Simulation summary

Task: estimate the r2SCAN result for a Ga atom (bonded to 5 O; 2.58 Å from the defect) at interstitial H (charge +1; as a hydroxyl; nearest metals Ga at 2.5 Å, Ga at 2.6 Å, Zn at 2.6 Å, In at 2.7 Å and Ga at 2.9 Å) in amorphous InGaZnO4 with a low mass density of 5.24 g cm⁻³ (remark: not checked against measurements; a learned potential made the glass; without the cell's charged background, about 0.2 eV higher per unit of positive charge; with the core hole its sign may differ).
Answer: initial-state chemical shift of the Ga 1s binding energy from its mean in the defect-free film -0.23 eV and ΔEB(Ga 1s, initial state) with respect to the same site in the defect-free cell 0.34 eV